Calculated properties

Tm₂Cr₂C₃ in C2/m
functional: r2SCAN meta-GGA
remark: 4f moments left out
fractional change in magnetic moment per fractional change in volume: 4.78
bulk modulus: 163 GPa

ordered In₀.₅Al₀.₅ in P2₁/m
functional: r2SCAN meta-GGA
average partial charge on indium by Bader partitioning: -0.09 e
average partial charge on aluminum by Bader partitioning: 0.09 e

Rb2H2Te in C2/c
functional: r2SCAN+rVV10
formation energy relative to the convex hull: 0.0 meV per atom
cohesive energy: 2.50 eV/atom
ρ_calc: 3.31 g/cm³
formation energy per atom including spin-orbit coupling: -0.733 eV/atom

NbPd₆Au₂ in P4₂/mnm
functional: r2SCAN meta-GGA
electronic density of states N(EF) with SO coupling: 0.43 per eV per atom

C6H10NNaO9S in P-1
functional: r2SCAN+rVV10
E_f: -0.75 eV/atom

SrMg9Pd3 in C2/m
functional: r2SCAN meta-GGA
interband ε2 at 3 eV: 5.6
interband ε2 at 5 eV: 2.6

Sc₂NiAg in P4/mmm
functional: r2SCAN meta-GGA
shortest Sc–Ag distance: 2.85 Å
shortest Sc–Ni distance: 2.85 Å

Hf3TeBr7 in Cm
functional: HSE06 hybrid DFT
computed band gap: 0.95 eV

CuHgPuO₅ in C2/c
functional: r2SCAN shifted to the HSE06 gap
refractive index at 589 nm for light polarized nearly perpendicular to the ab plane: 2.41
index of refraction along b at a wavelength of 589 nm: 2.60
589 nm refractive index along an indicatrix axis inclined at 8° to a: 2.79

C₁₀H₁₇N₃O₅ in P1̄
functional: r2SCAN + spin-orbit coupling
valence-band spin-splitting energy: 0.00 meV
valence-band linear Rashba/Dresselhaus spin-splitting coefficient: 0.00 eV Å
conduction-band spin splitting Δc: 0.00 meV
conduction band spin splitting parameter αc: 0.00 eV Å

Tl₃Cr₂HfS₆ in C2/m
functional: HSE06 hybrid DFT
computed band gap: 0.00 eV

LaMgRh₂ in P4/mmm
functional: r2SCAN meta-GGA
E_f: -0.58 eV/atom

Ni₉RuAl₂ in P4/mmm
functional: r2SCAN meta-GGA
shortest Ni–Al distance: 2.48 Å
smallest nickel–nickel separation d_min: 2.50 Å
shortest Ni–Ru distance: 2.52 Å

Tl3YSc2Te6 in C2/m
functional: r2SCAN+rVV10 shifted to the HSE06 gap
refractive index in the long-wavelength limit: 3.13
high-frequency dielectric constant: 9.80
n(589 nm): 3.83
Δn (long-wavelength limit): 0.108
optical birefringence at 589 nm: 0.037
threshold energy for direct absorption of 1 per micrometer: 1.79 eV

LiBa₃Ru₂O₉ in Cmcm
functional: HSE06 hybrid DFT
computed direct gap Eg^dir: 0.70 eV

NpAu₂Si₂ in I4/mmm
functional: r2SCAN meta-GGA
intensity reflection coefficient at 450 nm: 48 %
intensity reflection coefficient at 550 nm: 51 %
intensity reflection coefficient at 633 nm: 50 %
intensity reflection coefficient at 650 nm: 50 %

Ba5Sb2O2 in P4/mmm
functional: r2SCAN+rVV10
formation energy relative to the convex hull: 42 meV per atom
cohesive energy: 4.49 eV/atom
ρ_calc: 5.36 g/cm³
formation energy per atom including spin-orbit coupling: -1.999 eV/atom

Y₂MnNpO₈ in C2/m
functional: r2SCAN shifted to the HSE06 gap
refractive index in the long-wavelength limit: 2.12
high-frequency dielectric constant: 4.51
n(589 nm): 2.22
Δn (long-wavelength limit): 0.216
optical birefringence at 589 nm: 0.237
threshold energy for direct absorption of 1 per micrometer: 2.71 eV

Ba₅Si₃F in I4/mcm
functional: r2SCAN meta-GGA
number of electrons in occupied 5p states per Ba atom: 6.0
mean energy of the filled barium 5p states measured from the Fermi level: -13.85 eV
number of electrons in occupied 3p states per Si atom: 3.9
mean energy of the filled silicon 3p states measured from the Fermi level: -1.07 eV
number of electrons in occupied 2p states per F atom: 5.7
mean energy of the filled fluorine 2p states measured from the Fermi level: -6.62 eV

ZrTiRh₄Zn₂ in P4/mmm
functional: r2SCAN meta-GGA
elastic modulus c11: 316 GPa
elastic modulus c12: 125 GPa
elastic modulus c13: 162 GPa
elastic modulus c33: 279 GPa
elastic modulus c44: 97.9 GPa
elastic modulus c66: 72.2 GPa

ScUTe3 in Cmcm
functional: r2SCAN+rVV10
E_f: -1.28 eV/atom

Ca₂CrRuO₆ in C2/m
functional: r2SCAN+U
computed direct gap Eg^dir: 0.85 eV

Y5ScAg6 in Cmmm
functional: r2SCAN meta-GGA
real relative permittivity (n² − k²) at 633 nm: -4.0
dielectric loss factor ε″ at 633 nm wavelength: 6.7

TbAuIn in P6̄2m
functional: r2SCAN meta-GGA
interband ε2 averaged over 800–2500 nm: 28